Simulation summary

According to DFT (PBEsol), a random distribution of interstitial nitrogen in nickel monosilicide (space group Pnma) (3.1 for every 100 atomic sites of the perfect crystal) (remark: a cell changed shape, which a film might not allow) has a density of 6.04 g/cm³ and a volume change from the perfect crystal with as many sites (uncertain by 0.5 points or more) of 1.9 %. At the r2SCAN meta-GGA level, the jump of one solute Sn atom into a neighboring Ru vacancy in Ru (space group P63/mmc) (2.7 Å jump with fractional vector 1, 1, 0) (remark: not checked against measurements) shows an energy barrier of 0.94 eV. According to RPBE on rescaled r2SCAN geometries, a free-standing 1.89 nm thick (111) film of Al3Sc (space group Pm-3m) (8 atomic layers, with 3.5 F atoms/nm² adsorbed in an ordered layer on the top face) has a density of states at the Fermi level (per atom of the conductor) of 0.372 states/(eV atom). According to HSE06 hybrid DFT, V_O + S near the interface of a-HfO2 on a-In2O3 (at a depth of 0.6 Å in amorphous In2O3 from interface 1) (remark: one site in one model; this method missed its lab check) has an isotropic S-33 hyperfine coupling of the atom with the most spin (charge state +1) of 41.3 MHz. At the ωB97M-V//ωB97X-D3(BJ) level, the gas-phase ion-pair formation e⁻ + MoCpCl(CO)2 → MoCl(CO)2⁺ + Cp⁻ + e⁻ (remark: not checked against measurements; a ground state's spin is unsure) shows a thermochemical threshold energy at 0 K of 9.99 eV. According to transition-state theory on r2SCAN+rVV10, the reaction Si-Si + H2 → Si-H + H-Si of one molecule with one Si-Si bond in amorphous H12Si108 (a-Si:H, 10 at.% H) (at one 2.43 Å bond picked for a low product, with the attacked Si bonded to 4 Si, and the leaving Si to 4 Si at angles of 62°, 91° and 119° to the bond) (remark: not checked against measurements; a learned potential made the glass; may be several orders of magnitude too high; the highest of 2 saddles; a higher saddle may lie on the way; no tunnelling or back reaction) has a log10 of the rate constant in s⁻¹ (once the molecule is beside the bond, 25 °C) of -6.3. At the PBE0-D3(BJ)//ωB97X-D3(BJ) level, the gas-phase ion-pair formation e⁻ + Fe(C4H6)(CO)2 → Fe(CO)2⁻ + 1,3-C4H6⁺ + e⁻ (ligand: butadiene) (remark: not checked against measurements; a ground state's spin is unsure) shows a thermochemical threshold energy at 0 K of 9.70 eV. At the PBE0-D3(BJ)//ωB97X-D3(BJ) level, the electron-attachment-induced cleavage of vapor-phase CaCl2 into neutral CaCl and the atomic chlorine anion (remark: not checked against measurements) shows a thermochemical threshold energy at 0 K of 1.33 eV. At the one-shot HSE06 on r2SCAN+rVV10 orbitals and geometries level, a slab model of the orthorhombic Pca21 HfO2 (001) surface (free-standing, 2 cation layers) (polar axis: c, cell area: 26 Å², adsorbed H2O: 2 per face, H⁺ moved from positive to negative face: 1) (remark: not checked against measurements; sensitive to the arrangement of H; the k-mesh can miss a band edge) shows an ionisation energy (polarization's positive face) of 6.74 eV, an ionisation energy (polarization's negative face) of 6.89 eV, an electron affinity (polarization's positive face) of 0.75 eV, an electron affinity (polarization's negative face) of 0.90 eV and a calculated band gap (counting any surface states) of 5.99 eV. At the PW6B95-D3(BJ)//ωB97X-D3(BJ) level, the vapor-phase conversion of RhCl(PF3)2 into Rh(C2H5)ClI(PF3)2 via CH3CH2I oxidative addition (remark: the same calculation in ωB97M-V missed its lab check on transition metals' reaction enthalpies) shows a reaction enthalpy at 298 K of -92.5 kJ/mol. According to DFT (PBEsol), wurtzite ZnO with Li on 8.33% of the cation sites and compensating vacancies on 4.17% of the O sites (fully relaxed, single Zn44Li4O46 SQS, single domain) (remark: not checked against measurements) has a piezoelectric constant e33 of 1.23 C/m², a piezoelectric constant e31 of -0.55 C/m², a piezoelectric constant e15 of -0.44 C/m² and a piezoelectric constant e31,f of a clamped film of -1.16 C/m². According to r2SCAN meta-GGA, the Sn-Mg pair (Sn_Si–Mg_Si) in alpha-quartz silicon dioxide (space group P3_221) (M_tot = 1 μ_B at q = -1, M_tot = 0 μ_B at q = -2, metastable state at q = -2) has a mass-weighted displacement ΔQ between the charge states (-1/-2) of 4.15 amu^½ Å and a largest displacement of an atom between the charge states (-1/-2) of 0.41 Å. At the ωB97X-D3(BJ) level, gaseous MoH(CH3)Cp2 shows a dipole moment of 1.85 D. At the rev-vdW-DF2 level, an ordered monolayer of the carboxylic acid C9H18O2 (R-COOH → RCOO* + ½ H2, R = octyl) on bare Au(111) (5.49 molecules per nm², 2 per cell) (remark: this kind of calculation missed its lab check; such tilts were far too large; without the herringbone reconstruction) shows a mean tilt of the tails from the surface normal of 31 degrees. According to scalar-relativistic r2SCAN, the isolated neutral K–I diatomic system (lowest-energy electronic solution found, interaction potential in units of the bare nucleus–nucleus Coulomb energy) (remark: not checked against measurements) has a screening function (1.2 Å apart) of 0.00742, a screening function (1.3 Å apart) of 0.00560, a screening function (1.4 Å apart) of 0.00423, a screening function (1.5 Å apart) of 0.00322, a screening function (1.6 Å apart) of 0.00246 and a screening function (1.8 Å apart) of 0.00133. At the transition-state theory with Eckart tunneling on PBE0-D3(BJ)//ωB97X-D3(BJ) level, the gas-phase protolysis WOCl4 + CH3OH → WO(CH3O)Cl3 + HCl (remark: the same calculation in ωB97M-V missed its lab check on rates) shows a log10 of the rate constant in cm³ molecule⁻¹ s⁻¹ (100 °C, high-pressure limit) of -13.8, a log10 of the rate constant in cm³ molecule⁻¹ s⁻¹ (200 °C, high-pressure limit) of -13.8, a log10 of the rate constant in cm³ molecule⁻¹ s⁻¹ (300 °C, high-pressure limit) of -13.8 and a log10 of the rate constant in cm³ molecule⁻¹ s⁻¹ (400 °C, high-pressure limit) of -13.8. At the r2SCAN meta-GGA level, a Zn atom (bonded to 4 O; 3.39 Å from the defect) at an O vacancy holding one H (charge +1; as H on metal; the missing O was bonded to 1 Ga and 2 Zn; nearest metals Ga at 1.6 Å, Zn at 2.0 Å, Zn at 2.1 Å, Zn at 3.4 Å and Ga at 3.6 Å) in low-density a-InGaZnO4 model with ρ = 5.24 g·cm⁻³ (remark: not checked against measurements; a learned potential made the glass; without the cell's charged background, about 0.2 eV higher per unit of positive charge; with the core hole its sign may differ) shows an initial-state Zn 1s binding-energy shift (relative to its element's mean in the defect-free film) of -0.10 eV and an initial-state Zn 1s binding-energy shift (relative to the same atom without the defect) of 0.20 eV. According to rev-vdW-DF2//r2SCAN+rVV10, the reaction Ru(tmm)(CO)3 → Ru(tmm)(CO)2* + CO* (Ru(tmm)(CO)3 = tricarbonyl(trimethylenemethane)ruthenium) at a full inhibitor layer of hexanethiol (bound by HexSH → C6H13S* + ½ H2; 5.6 per nm²), less one molecule per cell, on clean TiN(100) surface (1.78 nm² supercell) (remark: not checked against measurements; a higher saddle may lie on the way; from a constrained structure, not a true saddle) has a transition-state energy (relative to the separated reactants) of 2.14 eV and a shift of the transition-state energy by the inhibitor (inhibited less uninhibited surface, each at its best site) of 2.44 eV. At the r2SCAN+rVV10 level, the etch step (*N)2(*NH)SiH + HF(g) → (*N)2(*NH)SiF + H2(g) (HF replacing H) on β-Si3N4(0001) with surface group densities of 6.0 nm⁻² for NH2 and 6.0 nm⁻² for NH (1.50 nm² surface cell) shows a length of the new Si-F bond in the product of 1.61 Å. At the rev-vdW-DF2 with HSE06 band edges level, a P substitutional on Ti in anatase (titania) (chemical potentials referenced to the elemental phases) (remark: not checked against measurements) shows a formation energy with Fermi level in mid gap of 3.39 eV and a most stable charge with Fermi level in mid gap of 1 e. According to PBE0-D3(BJ), the gas-phase reaction Si(NMe2)2(OiPr)2 → Si(NMe2)(OiPr)2 + NMe2 has a Si-N distance to the leaving ligand in the reactant of 1.702 Å, a total Wiberg-Mayer bond order to the leaving ligand of 0.84, a relaxed force constant of the bond that breaks of 454 N/m, a Bader charge on the leaving ligand in the reactant of -0.78 e and an electronic dissociation energy to unrelaxed fragments of 431 kJ/mol. According to HSE06 hybrid DFT, the vacancy-N pair (V_Ga–N_O) in beta-gallia (charge +3, spin 1/2, on the Ga site with 4 O at a mean 1.84 Å and the O site with 3 Ga at a mean 1.91 Å, about Cs symmetry, nucleus: Ga with 4 O at 1.83 to 1.86 Å, 5.49 Å from the atom with the most spin) has a quadrupole coupling eQVzz/h of ⁶⁹Ga of 17.8 MHz, a field-gradient asymmetry η of 0.37, a net spin on the atom (in its Voronoi cell) of 0.001 electrons and a net p spin on the atom (in its PAW sphere) of 0.001 electrons. At the rev-vdW-DF2//r2SCAN+rVV10 level, the reaction SiH2* → SiH* + H* (decomposition of an adsorbed fragment; the group's H moves to a surface Si atom that is bonded to its site) bridging neighbouring atoms of two dimers in one row (Si and Si) on otherwise bare Si(001)-(2×1) with one Ge atom immediately beneath the site (2.36 nm² surface cell) (remark: not checked against measurements) shows a reaction energy (to the product, at the best site found) of -0.59 eV. According to r2SCAN meta-GGA, an O atom (bonded to 1 In, 1 Ga and 2 Zn; 3.21 Å from the defect) at interstitial H (charge -1; as H on metal; nearest metals Zn at 1.6 Å, Zn at 1.7 Å, Ga at 2.8 Å, Zn at 3.3 Å and Ga at 3.3 Å) in amorphous In-Ga-Zn oxide (In:Ga:Zn = 2:1:2) (remark: such values missed their lab check; a learned potential made the glass; usually not the lowest form at this charge) has a quadrupole coupling C_Q of ¹⁷O of 2.41 MHz and a field-gradient asymmetry η of 0.73.